First-principles data

MgSn5Te6 (space group C2/m) / r²SCAN+rVV10 shifted to the HSE06 gap / 589 nm refractive index for polarization 31° off the c-axis 3.59 / refractive index at 589 nm for light polarized at 51° to a 4.50 / refractive index along the b axis at 589 nm 4.46
monoclinic C₂₂H₂₇Cl₂NPb (space group C2) / hybrid DFT (HSE06) / calculated direct gap Eg^dir 5.22 eV / calculated band gap with SOC 5.13 eV / calculated direct band gap with SOC 5.19 eV
Mn2ZnGa (space group I4/mmm) / DFT (r2SCAN) / orbital-resolved DOS at EF for Mn 3d (eV⁻¹ per Mn atom) 0.58 / orbital-resolved DOS at EF for Zn 3d (eV⁻¹ per Zn atom) 0.012 / orbital-resolved DOS at EF for Ga 4s (eV⁻¹ per Ga atom) 0.041 / orbital-resolved DOS at EF for Ga 4p (eV⁻¹ per Ga atom) 0.32
triclinic RuCoCsF₆ (space group P1̄) / r²SCAN+U / 2p orbital population per F atom (occupied states) 5.7 / occupied F 2p band center relative to the valence band maximum -5.66 eV
V7Os (space group I4/mmm) / DFT (r2SCAN) / calculated band gap with SOC 0.00 eV
tetragonal Pt₅Fe₄ (space group I4/mmm) / DFT (r2SCAN) / density of states at the Fermi energy 0.77 per eV per atom
Sr2AgZn (space group Amm2) / DFT (r2SCAN) / spectral position of the reflectivity minimum 470 nm / R at the reflectance dip 53 %
monoclinic Mn₄CuO₈ (space group C2/m) / r²SCAN+U shifted to the HSE06 gap / calculated excess of the optical onset over the energy gap 0.48 eV / absorption threshold for vertical transitions at α = 10 μm⁻¹ 3.35 eV / direct absorption coefficient at 589 nm 0.00 per μm / theoretical maximum power conversion efficiency of a 0.5 μm thick solar cell from direct absorption 5.4 %